[CCSD(T)//ωB97X-D3(BJ)] the gas-phase ion-pair formation e⁻ + BEtCl → BCl⁻ + C2H5⁺ + e⁻ (remark: not checked against measurements): thermochemical threshold energy at 0 K = 10.69 eV
[hybrid DFT (HSE06)] InGaZnO4 in P2/m, N on O's site next to a vacancy of O, with its cations ordered, in its lowest form at each charge (remark: not checked against measurements): change in formation energy at a hydrostatic volume change of -1.5% (charge +1, Fermi level at the valence band top) = 44 meV, change in formation energy at a hydrostatic volume change of +1.5% (charge +1, Fermi level at the valence band top) = -49 meV, change in formation energy at -2% biaxial strain in the (001) plane (charge +1, Fermi level at the valence band top) = 201 meV, change in formation energy at +2% biaxial strain in the (001) plane (charge +1, Fermi level at the valence band top) = -162 meV, change in formation energy at -1% strain under uniaxial stress along [100] (charge +1, Fermi level at the valence band top) = 69 meV, change in formation energy at +1% strain under uniaxial stress along [100] (charge +1, Fermi level at the valence band top) = -70 meV
[transition-state theory on rev-vdW-DF2//r2SCAN+rVV10] Cu (111), bare, reaction Hf(OtBu)4 → C16H35HfO4* + H* (by C-H scission; Hf(OtBu)4 = tetrakis(tert-butoxo)hafnium) at a full inhibitor layer of 3-hexyne (bound by hexyne → C6H9* + ½ H2; 2.7 per nm²), at a gas pressure of 10 Pa, in a 1.48 nm² simulation cell (remark: not checked against measurements; the inhibitors move aside, over an unknown barrier; with estimated vibrations): Arrhenius activation energy of the reaction from the adsorbed state (250 °C) = 2.42 eV, log10 of the rate constant of the reaction from the adsorbed state in s⁻¹ (250 °C) = -11.7, log10 of the reverse rate constant in s⁻¹ (250 °C) = 4.6, log10 of the reaction probability per collision (250 °C) = -25.0
[HSE06 on r2SCAN geometries] amorphous Ga-Zn-O with Ga:Zn = 1:1, O atom (bonded to 3 Ga; 2.62 Å from the defect) at an O vacancy holding one H (charge +1; as H on metal; the missing O was bonded to 3 Ga; nearest metals Ga at 1.7 Å, Ga at 2.0 Å, Ga at 2.7 Å, Zn at 3.2 Å and Zn at 3.2 Å) (remark: such values missed their lab check; a learned potential made the glass): quadrupole coupling C_Q of ¹⁷O = 6.20 MHz
[CCSD(T)//ωB97X-D3(BJ)] the gas-phase dissociative ionization e⁻ + CdF → Cd⁺ + F + 2 e⁻ (remark: not checked against measurements): thermochemical threshold energy at 0 K = 11.40 eV
[optB88-vdW//rev-vdW-DF2] RuO3(OH)* + H* → RuO3* + H2O* on Al-terminated RuAl(100) (remark: the same calculation in rev-vdW-DF2 missed its lab check; a much lower path may exist; probably too high; only an estimate, as no saddle converged): activation barrier from the separately adsorbed reactants = 2.38 eV
[transition-state theory on rev-vdW-DF2//r2SCAN+rVV10 (no better than guessing on published processes)] bare TiN(100) versus amorphous Si3N4 with 4.3 NH2 and 4.3 NH per nm², initial uptake of RuO4 after the inhibitor pyridine (100 Pa; a full layer wherever it stays), precursor at 10 Pa (remark: this method missed its lab check on sticking probabilities; first steps on ideal surfaces, not a film's selectivity; one patch of a glass that a learned potential made; the limits are for a further step that takes 1 s or no time; the slab has a lower form; this approach missed its lab check on selectivity; uptake on TiN(100) may be too high): lower limit of log10 of the uptake rate on TiN(100) over that on Si3N4 (350 °C) = 7.8, upper limit of log10 of the uptake rate on TiN(100) over that on Si3N4 (350 °C) = 10.1
[PBEsol on rescaled r2SCAN geometries] cobalt aluminide (CoAl) in Pm-3m, bound Cl–vacancy pair, with the vacancy on the Co site,, chlorine with 8 Al and 5 Co in its coordination shell (remark: not checked against measurements; run without spin, though r2SCAN would give the crystal moments; the small cell strains the interstitial, raising its energy): binding energy of interstitial Cl to the vacancy (positive if they attract, without zero-point energy) = 3.75 eV, binding energy of interstitial Cl to the vacancy (positive if they attract, with zero-point energy from r2SCAN) = 3.79 eV
[B3LYP-D4/C-PCM] third transition state in the aqueous cleavage of the Si-N bond of Si(OSiH3)3-NHSiH3 (a cluster model of silicon oxynitride) by F⁻, 3 further explicit waters, etchant at 1 mol/L, associative path; at this point: Si-F forms: Si-N distance (bond to the leaving group) = 2.005 Å, magnitude of the imaginary frequency = 110 cm-1, Si-F distance (forming bond) = 2.561 Å, angle between the forming bond and the bond to the leaving group = 76 degrees
[r2SCAN+rVV10] TiN (100), bare, reaction aniline → C6H6N* + H* (by C-H scission, with the H going to the surface's N), 1.16 nm² supercell (remark: not checked against measurements): reaction energy (from the separated reactants to the adsorbed products) = -0.03 eV
[scalar-relativistic MP2] isolated neutral Nb–Cd atom pair, lowest state found, impact parameter b = 0, vs. E_cm (remark: not checked against measurements): distance of closest approach (at 3000 eV) = 0.4913 Å
[ωB97M-V//ωB97X-D3(BJ)] gas-phase dissociation MoCpCl(CO)⁻ → MoCpCl⁻ + CO (remark: not checked against measurements): dissociation energy at 0 K = 1.81 eV
[ωB97M-V//ωB97X-D3(BJ)] TaCl⁺ formation from gaseous TaHCl⁺ by neutral loss of H (remark: not checked against measurements): dissociation energy at 0 K = 2.94 eV
[harmonic transition-state theory on optB88-vdW//rev-vdW-DF2] transfer of the cyclic C(CH2CH2)CHCHCHCHCH ligand from adsorbed Ru(cyclo[C(CH2CH2)CHCHCHCHCH])(CH2CHCHCH2) to the Ru(10-15) surface, giving Ru(CH2CHCHCH2)* and cyclo[C(CH2CH2)CHCHCHCHCH]* (remark: the same calculation in rev-vdW-DF2 missed its lab check on barriers; a bond is so stretched that an adsorbate may be little more than its pieces; the barrier may be too low, as DFT didn't follow the whole path): log10 of the forward rate constant in s⁻¹ (200 °C) = 9.8, log10 of the forward rate constant in s⁻¹ (300 °C) = 10.3, log10 of the forward rate constant in s⁻¹ (400 °C) = 10.7
[r2SCAN-D4//PBE0-D3(BJ)] gas-phase reaction AlMe2(OiPr) + HF → AlMe2F + iPrOH (remark: not checked against measurements; the reactants first form a complex; the barrier from the reactants' complex may be much higher): activation enthalpy at 298 K (one step, from separated reactants) = -45.5 kJ/mol
[harmonic transition-state theory on rev-vdW-DF2] splitting of CH3N(CH2)CH2* into CH3NCH2* + CH2* on the mixed aluminum/scandium-terminated Al3Sc(111) surface (remark: this method missed its lab check on barriers): log10 of the forward rate constant in s⁻¹ (200 °C) = 1.5, log10 of the forward rate constant in s⁻¹ (300 °C) = 3.6, log10 of the forward rate constant in s⁻¹ (400 °C) = 5.1, log10 of the backward rate constant in s⁻¹ (300 °C, per site at unit coverages) = -5.3
[ωB97M-V//r2SCAN+rVV10] pristine monoclinic HfO2(-111), reaction Hf* + WF6(g) → [1 W in Hf's place, with 2 F adsorbed]* + HfF4(g) at a top Hf atom (originally bonded to 6 O), 1.31 nm² surface cell (remark: not checked against measurements): reaction energy of the conversion = -1.49 eV
[binary-encounter-Bethe (BEB) theory on Hartree-Fock orbitals with an ωB97M-V threshold] gaseous CF2CFCF2, name: pentafluoroallyl radical (remark: not checked against measurements): electron energy at the peak of the ionization cross section = 117 eV
[r2SCAN on HSE06 geometries] hexagonal boron nitride, Vac_N–H_i pair, at the measured lattice, charge -1, spin 1/2, about Cs symmetry, nucleus: N with 3 B at 1.45 to 1.58 Å, 1.58 Å from the atom with the most spin, mean of 2 alike: quadrupole coupling eQVzz/h of ¹⁴N = 0.79 MHz, net spin on the atom (in its Voronoi cell) = 0.003 electrons
[RPBE//rev-vdW-DF2] *SiCl2CH2CHCH2 → *SiClCH2CHCH2 + *Cl on the Ni/Si-terminated NiSi(111) facet: activation barrier from the adsorbed reactant = 0.16 eV
[RPBE on r2SCAN geometries] nickel monoaluminide (NiAl) in Pm-3m, Au_Al defect (remark: not checked against measurements): solution energy (against bulk Au and bulk Al) = 1.31 eV
[r2SCAN+rVV10] unpassivated, adsorbate-free Si(001) surface, 2×1, reaction SiH4(g) → SiH3* + H* (dissociative adsorption; SiH3 goes to the Sn atom and H to the Si atom) at the two atoms of one dimer (bare Si and bare Sn), 2.36 nm² surface cell: zero-point correction to the adsorption energy before reaction = 0.04 eV, zero-point correction to the reaction energy (from the separated reactants to the product) = 0.05 eV
[DD-RSH-CAM] zinc-blende cadmium sulphide, N_i defect (remark: a lower state may be missing; a charge may not be stable; this method missed its lab check): transition level above valence band (+3/+1) = 0.11 eV, transition level below conduction band (+3/+1) = 2.57 eV
[DFT (r2SCAN)] amorphous In-Ga-Zn oxide (In:Ga:Zn = 1:3:6), Zn atom (neighbours O at 1.94, 1.98 and 2.05 Å; nearest metal Ga at 2.55 Å; 1.72 Å from the defect) at an O vacancy (charge +1; the missing O was bonded to 1 Ga and 2 Zn; nearest metals Ga at 1.6 Å, Zn at 1.7 Å, Zn at 2.6 Å, Ga at 3.0 Å and Zn at 3.7 Å) (remark: a learned potential made the glass; this form is never the stable one in HSE06): net s spin on the atom (in its PAW sphere) = 0.068 electrons, net p spin on the atom (in its PAW sphere) = 0.070 electrons, net d spin on the atom (in its PAW sphere) = 0.010 electrons
[CCSD(T)//ωB97X-D3(BJ)] N atom loss from gaseous CH2FCN to form CH2FC, parent molecule: fluoroacetonitrile (remark: not checked against measurements): bond dissociation energy at 0 K = 8.87 eV
[B2GP-PLYP-D3(BJ)//ωB97X-D3(BJ)] the gas-phase dissociative electron attachment e⁻ + Zn(dmae)2 → Zn(dmae)⁻ (rearranged) + dmae, dmae: 2-dimethylaminoethoxo (remark: not checked against measurements): thermochemical threshold energy at 0 K = 3.21 eV
[DFT (PBEsol)] L10 titanium aluminide, crystal structure from r2SCAN: mean Fermi velocity = 4.24 ×10⁵ m/s
[DFT (r2SCAN)] wurtzite-type Al0.75Sc0.25N containing Zr at 6.25% of cation sites and charge-balancing cation vacancies at 2.08% of cation sites, relaxed lattice parameters and positions (zero stress), one Al32Sc12Zr3N48 SQS, no configurational averaging (remark: the same calculation in r2SCAN+rVV10 missed its lab check): electromechanical coupling kt² = 19.2 %
[transition-state theory on rev-vdW-DF2//r2SCAN+rVV10] methylated amorphous SiO2 (a model of SiOCH), with 2.8 Si-CH3 and 1.4 OH per nm², reaction [C2H3O2]* + MoO2Cl2 → Cl* + [C2H3O2]MoO2Cl at a full inhibitor layer of acetic acid (bound by AcOH + OH* → C2H3O2* + H2O; 0.7 per nm²), 1.45 nm² cell, gas at 10 Pa (remark: not checked against measurements; an unconfirmed saddle; one patch of a glass that a learned potential made; the slab may have a lower form; with estimated vibrations): log10 of the net rate per site in s⁻¹, ignoring competing reactions (250 °C) = -8.7, log10 of the net rate per site in s⁻¹, ignoring competing reactions (400 °C) = -6.8, log10 of the net rate per site in s⁻¹, ignoring competing reactions (550 °C) = -5.5
[HSE06 on r2SCAN geometries (VASP)] germanium (Ge) in Fd-3m, Ge-site B at the (111) ISF, defect charge of -1 (remark: not checked against measurements): segregation energy (on the site nearest the fault plane, negative if bound) = 0.074 eV, segregation energy (on the lowest site near the fault, negative if bound) = 0.014 eV
[PBE0-D3(BJ)//ωB97X-D3(BJ)] the gas-phase ion-pair formation e⁻ + SiBr2I → SiBr2⁺ + I⁻ + e⁻ (remark: not checked against measurements): thermochemical threshold energy at 0 K = 7.80 eV
[DFT (r2SCAN)] Ag substitution for Al at the (101)[010] symmetric tilt GB in CuAl2 (θ phase), solute on the Al site 1.6 Å away from the interface plane, boundary area of 0.92 nm² per solute atom (remark: not checked against measurements; a lower structure of the clean boundary exists): segregation energy from a substitutional site in bulk CuAl2 (negative if bound) = -0.24 eV